Calculations on α-Sr2VO4 in I4/mmm (+2.4% biaxial strain in the (100) plane) with MACE-MPA-0 (machine-learned potential) yield a lowest Γ-point phonon frequency excluding acoustic modes (imaginary reported as negative) of 90.56 cm⁻¹.